Computed values

Task: estimate the RPBE on rescaled r2SCAN geometries result for a free-standing (111) nanofilm (thickness 2.31 nm) of tetragonal TiAl in P4/mmm (indices of the four-atom cell, 10 atomic layers) (remark: not checked against measurements).
Answer: excess energy with respect to bulk at 0 K 0.137 eV per atom and surface excess energy based on nominal area at 0 K 1.54 J m-2

Q: What does collision-limit rate theory on CCSD(T)//ωB97X-D3(BJ) give for the exchange reaction BH(CH3)2(g) + AlH3(g) → BH2CH3(g) + AlH2(CH3)(g) (remark: not checked against measurements; no saddle was found, and the real rate may be far lower; the pair may be trapped as a complex)?
A: The log10 k_∞ at 100 °C (upper limit, k_∞ in cm³ molecule⁻¹ s⁻¹) is -9.7, the log10 k_∞ at 200 °C (upper limit, k_∞ in cm³ molecule⁻¹ s⁻¹) is -9.5, the log10 k_∞ at 300 °C (upper limit, k_∞ in cm³ molecule⁻¹ s⁻¹) is -9.4 and the log10 k_∞ at 400 °C (upper limit, k_∞ in cm³ molecule⁻¹ s⁻¹) is -9.3.

Task: estimate the PBEsol result for the band of the antisymmetric deformation of CH3 bonded to N (mixed with the umbrella of CH3 bonded to N; 12 modes per cell) at the reacting site after the step Ge-H* + Hf(NMe2)4 → Ge-Hf(NMe2)3* + HNMe2 on H–Ge(111) (one Ge–H bond per surface Ge) (1.2 nm² cell) (remark: the product may have lower forms).
Answer: mean harmonic wavenumber weighted by IR intensity 1412 1/cm

Q: What does ωB97M-V/SMD//B3LYP-D4 give for the breaking of the Si-N bond by F⁻(aq) in silicon nitride modeled as the cluster Si(OH)3-NHSi(NH2)3 (3 further explicit waters, etchant at 1 mol/L, an alternative to the lowest path found, associative path) (remark: this method missed its lab check; ωB97M-V's Si-N barriers are far below those from measured etch rates)?
A: The effective activation Gibbs energy at 25 °C (maximum rise above the lowest preceding minimum, reactants included) is 73.2 kJ/mol.